Compound, System, Method, Remark, Result
Zn ad-cluster of 3 atoms on Ta(110), "lowest-energy isomer identified, without surface reaction", RPBE, the same calculation in r2SCAN+rVV10 missed its lab check, "per-atom dissociation energy of the supported cluster into isolated adatoms 0.00 eV; single-atom removal energy, referenced to an isolated adatom on the surface 0.04 eV; ΔE per atom relative to bulk metal -0.44 eV; E_bind per atom, free-atom reference (positive = stable) 1.19 eV"
SiO2 on (001)-oriented Si0.5Ge0.5 strained to match the silicon lattice, "O atom (bonded to 2 Si at 1.61 Å with an angle of 148°; 3.3 Å from the defect's centre; 0.8 Å into the amorphous SiO2 from the interface) at a Si dangling bond (backed by two Si and one Ge, a model of the Pb1 centre) (charge 0; spin moment 1 μB; 1.0 Å into the Si0.5Ge0.5 from the interface) in a stack", r²SCAN ΔSCF on HSE06 geometries, atoms' shifts narrowly missed their lab check; one small model of the interface; the alloy is an ordered stand-in; the mean of any spin-split line, E_B − ⟨E_B⟩ for O 1s (average taken inside the amorphous SiO2 without the defect) -0.71 eV
the gas-phase dissociation SbCl2(OtBu) → SbCl2 + OtBu, -, ωB97M-V//ωB97X-D3(BJ), not checked against measurements, bond dissociation energy at 0 K 3.09 eV
N substituting for O near the a-HfO2/a-InGaZn4O7 interface, "1.7 Å into the amorphous HfO2 from interface 2, at a site bonded to 3 Hf, Fermi level at the VBM of amorphous InGaZn4O7, against N2 molecules and O2 molecules", HSE06 hybrid DFT, one site in one model; includes a wider rearrangement of the stack; not converged with the cell's size; its depth differs with its charge; not checked against measurements, ΔH_f (q = +2) 1.01 eV
aluminium nitride, "substitutional Be impurity at the Al site (BeAl), charge 0, spin 1/2, about C3v symmetry, nucleus: Al with 4 N at 1.89 to 1.91 Å, 4.97 Å from the atom with the most spin, mean of 3 alike", PBEsol on HSE06 geometries, the isotropic part lacks core polarization, ²⁷Al Fermi contact coupling A_iso 1.34 MHz; b(²⁷Al) = (A_∥ − A_iso)/2 1.02 MHz
wurtzite-type Al0.67Sc0.33N(0001) capacitor with Ti-terminated TiN(111) electrodes at zero bias, "8 cation planes thick, ordered alloy with zigzag chains of the rarer cation, rock-salt TiN strained to fit the film, abrupt single-domain model, with Nb in place of the metal of the electrode's first plane at its top interface, at the top electrode", LDA on r²SCAN+rVV10 geometries, the same calculation in r2SCAN+rVV10 missed its lab check; the electrode is strained by up to 5.6%; includes any change in the interface's bonding, n-type SBH difference between polarization states (away from minus toward the electrode) -0.83 eV
one Ge adatom on a θ-TaN(0001) slab whose next N layer is wholly NH, -, transition-state theory on RPBE with rev-vdW-DF2's prefactor, the same calculation in r2SCAN+rVV10 missed its lab check on barriers; an idealized termination, site-to-site jump frequency per path along the easiest direction at 25 °C 130000 s⁻¹; site-to-site jump frequency per path along the easiest direction at 100 °C 4.1e+06 s⁻¹; site-to-site jump frequency per path along the easiest direction at 250 °C 2.2e+08 s⁻¹; site-to-site jump frequency per path along the easiest direction at 400 °C 2e+09 s⁻¹
oxidation of the Ge–Si bond in the SiGe cluster model GeH2F-SiH3 by HO2⁻ in water, "stepwise oxidation mechanism, 3 additional explicit waters, etchant concentration 1 mol/L", LC-ωPBE-D3(BJ)/SMD//B3LYP-D4, "this method missed its lab check; no saddle was found, so a constrained structure stands in for it; in ωB97M-V/SMD it lies below a neighboring minimum, so is no barrier from that side", "relative Gibbs energy of TS1 (Ge-O formation, 25 °C, separated reactants taken as zero) 11.3 kJ/mol"